Simulation summary

Formula & Case & Method & Remark & Result \\
\hline
6-atom Cu cluster on TiN(111), with a full layer of O in the places of the next N, and H on one O in three & - & r2SCAN+rVV10 & an idealized termination; this method missed its lab check; reactions weren't searched for, so a lower one may exist & energy of the configuration with broken surface bonds relative to the lowest-energy intact one -0.87 eV \\
polar orthorhombic (Pca21) ZrO2 with Yb on 6.25% of the cation sites and compensating vacancies on 1.56% of the O sites & stress-free, one quasi-random Zr30Yb2O63 cell & HSE & not checked against measurements & Hill-averaged bulk modulus 205 GPa; Hill shear modulus, G$_H$ 100 GPa \\
the product complex of the gas-phase ligand exchange NbCl5 + AlI3 → NbCl4I + AlClI2 & singlet & ωB97M-V//ωB97X-D3(BJ) & not checked against measurements & 298 K enthalpy referenced to the isolated reactants -91.6 kJ mol⁻¹ \\
cubic indium sesquioxide & oxygen vacancy, charge 0, atom: In with 5 O at 2.12 to 2.24 Å, 2.1 Å from the defect & r²SCAN & this charge is never the stable one in HSE06; the vacancy's electrons may be shared out unevenly & ground-state partial charge on indium from Bader analysis 1.52 e; Δq$_{Bader}$(In) relative to the pristine bulk -0.41 e \\
gaseous IrCl2Br2⁻ & triplet, anion of: dibromodichloroiridium & r2SCAN-D4//ωB97X-D3(BJ) & the singlet is spin-contaminated, so the true gap is probably about twice this & ΔE$_{elec}$(singlet − triplet) 0.22 eV \\
O vacancy close to the GaN(0001)/Al$_2$O$_3$ interface & a-Al$_2$O$_3$/GaN(0001) Ga-face, interface 1, 0.8 Å into the a-Al$_2$O$_3$ & r²SCAN & one site in one model; a lower structure may be missing; the same calculation in HSE06 missed its lab check & E(+2/0) − E$_V$, with E$_V$ of GaN 1.46 eV \\
amorphous In-Zn oxide (In:Zn = 1:5) & O atom (bonded to 4 Zn at 1.87 to 2.11 Å), defect-free, quenched sample 1 & r²SCAN & such values missed their lab check; a learned potential made the glass & ¹⁷O quadrupolar coupling constant C_Q -2.50 MHz; quadrupolar asymmetry 0.54 \\
the aqueous equilibrium C9H7NO ⇌ C9H6NO⁻ + H⁺ & ligand, in any protonation state: 8-hydroxyquinolinate & PBE0-D3(BJ)/SMD//B3LYP-D4 with 12 explicit outer waters & the method's mean absolute error on like measurements is 1.6 log units & negative base-10 logarithm of the acid dissociation constant at 25 °C 6.5 \\